1. Sr2ZnScO5 (Cmc21): r2SCAN mean Bader charge (Sr) 1.58 e, mean Bader charge (Zn) 1.30 e, mean Bader charge (Sc) 2.06 e, mean Bader charge (O) -1.30 e
2. CsPb2MoF8 (P-1): r2SCAN+U net moment 0.00 μB per atom
3. CsRbMoSeS2 (C2/m): r2SCAN+rVV10 net moment 0.00 μB per atom
4. corundum (Al2O3): HSE06 theoretical least direct gap 8.10 eV, theoretical band gap with spin-orbit coupling 8.09 eV [measured: band gap 9.0 eV (sapphire, 300 K), band gap 9.0 eV (α (corundum), approximate value)]